In7HfO12 (R-3)
functional: r2SCAN
phonon-limited resistivity at room temperature along the most conductive direction (r2SCAN): 18.03 μΩ-cm
resistivity anisotropy ρ$_{max}$/ρ$_{min}$ (r2SCAN): 1.22
Ziman resistivity ρ$_e$-ph at T = 77 K: 0.80 μΩ-cm
phonon-limited (1/ρ)(dρ/dT) at room temperature from r2SCAN: 0.501 % per K
r2SCAN Drude scattering time τ at room temperature: 32.0 fs
r2SCAN plasma frequency: 2.73 eV